Calculated properties

1. Pd6Cu5Sb [Cmmm]: r2SCAN mean Bader basin volume (Pd) 15.8 Å³, mean Bader basin volume (Cu) 11.2 Å³, mean Bader basin volume (Sb) 16.1 Å³
2. Li2BaGeSe2S2 [C2]: r2SCAN mean Bader basin volume (Li) 4.2 Å³, mean Bader basin volume (Ba) 27.0 Å³, mean Bader basin volume (Ge) 13.7 Å³, mean Bader basin volume (Se) 38.1 Å³, mean Bader basin volume (S) 34.4 Å³
3. RbKBa₂Br₆ [R3]: r2SCAN+rVV10 mean Bader basin volume (Rb) 29.0 Å³, mean Bader basin volume (K) 22.3 Å³, mean Bader basin volume (Ba) 28.8 Å³, mean Bader basin volume (Br) 47.1 Å³
4. Zr₂N [I4₁/amd]: r2SCAN mean Bader basin volume (Zr) 18.2 Å³, mean Bader basin volume (N) 12.8 Å³
5. Cs₂CuPu₃O₁₂ [P1̄]: r2SCAN+U mean Bader basin volume (Cs) 38.8 Å³, mean Bader basin volume (Cu) 8.8 Å³, mean Bader basin volume (Pu) 13.6 Å³, mean Bader basin volume (O) 15.4 Å³
6. Sc4IrAg3 [P4/mmm]: r2SCAN mean Bader basin volume (Sc) 11.4 Å³, mean Bader basin volume (Ir) 26.9 Å³, mean Bader basin volume (Ag) 26.6 Å³
7. Ca₃PtAl₃Ge₂ [P6̄2m]: r2SCAN mean Bader basin volume (Ca) 13.3 Å³, mean Bader basin volume (Pt) 38.5 Å³, mean Bader basin volume (Al) 12.3 Å³, mean Bader basin volume (Ge) 33.3 Å³
8. LaRhH₂ [P4/mmm]: r2SCAN mean Bader basin volume (La) 20.9 Å³, mean Bader basin volume (Rh) 21.5 Å³, mean Bader basin volume (H) 5.0 Å³
9. Hf₂Pt₉Bi [P4/mmm]: r2SCAN mean Bader basin volume (Hf) 11.3 Å³, mean Bader basin volume (Pt) 17.8 Å³, mean Bader basin volume (Bi) 17.3 Å³
10. Ba₄GeI₄ [C2/m]: r2SCAN+rVV10 mean Bader basin volume (Ba) 31.2 Å³, mean Bader basin volume (Ge) 53.4 Å³, mean Bader basin volume (I) 58.0 Å³
11. Ba₆P₂N [P2₁/c]: r2SCAN+rVV10 mean Bader basin volume (Ba) 35.2 Å³, mean Bader basin volume (P) 41.8 Å³, mean Bader basin volume (N) 19.1 Å³
12. HoPt3 [Pm-3m]: r2SCAN mean Bader basin volume (Ho) 12.7 Å³, mean Bader basin volume (Pt) 18.3 Å³